Formula & Case & Method & Remark & Result \\
\hline
bare cubic TaN(100), distorted & C atom (bonded to 3 H and C) of intact adsorbed Pt(MeCp)Me3, coverage 0.65 per nm² & r²SCAN on r²SCAN+rVV10 geometries & the thin slab distorts; the surface is metastable, as it has a lower form; partly dissociated, with a bond stretched by over 18% & ground-state Bader charge of C 0.02 e \\
H⁺ release from aqueous [Y(SO$_4$)(H$_2$O)$_7$]⁺ to form dissolved [Y(SO$_4$)(OH)(H$_2$O)$_6$] & ligand, in any protonation state: sulfate & LC-ωPBE-D3(BJ)/SMD//B3LYP-D4 with no outer waters and a literature proton hydration energy & the same calculation in ωB97M-V/SMD missed its lab check; the method's mean absolute error on like measurements is 4.1 log units & −log K$_a$ at 25 °C 11.3 \\